Calculated properties

Formula & Symmetry & Functional & net magnetization [Bohr magnetons per atom] \\
\hline
double perovskite TaLa$_2$NaO$_6$ & - & DFT-PBEsol & 0.00 \\
Zn$_4$Li$_{10}$O$_9$ & No. 137 & DFT-r2SCAN & 0.00 \\